First-principles data

1. IrB, (100)-oriented film, approx. thickness 8 Å, Pt instead of the outermost Ir: DFT-LDA density of states N(E) averaged over approximately E_F ± 0.2 eV 0.365 states/eV per atom
2. YRhGa in #62, (010) slab, 8.5 Å thick: HISS density of states N(E) averaged over approximately E_F ± 0.2 eV 0.542 states/eV per atom
3. Sc4ZrPd5 in #123, (110) slab, 6.8 Å thick: GGA-PBEsol density of states N(E) averaged over approximately E_F ± 0.2 eV 0.797 states/eV per atom
4. Sc4RhPd2Ga in #166: r²SCAN density of states N(E) averaged over approximately E_F ± 0.2 eV 0.480 states/eV per atom